At the r2SCAN+rVV10 level, the reaction O-[C4H12NSi]* + RuCp2 → O-Ru(C5H5)* + [C4H12NSi]C5H5 (RuCp2 = bis(cyclopentadienyl)ruthenium) at a full inhibitor layer of bis(dimethylamino)dimethylsilane (bound by SiMe2(NMe2)2 + H* → SiC4H12N* + C2H7N; 2.1 per nm²), less one molecule per cell, on a-SiO₂ with a surface OH coverage of 4.1 per nm² (slab cell with a surface area of 1.45 nm²) (remark: not checked against measurements; a higher saddle may lie on the way; from a constrained structure, not a true saddle; one patch of a glass that a learned potential made; the reference layer relaxed to a lower form; the slab has a lower form) shows a ΔE‡ relative to the separated reactants of 3.00 eV and a reaction barrier from the adsorbed state of 3.69 eV.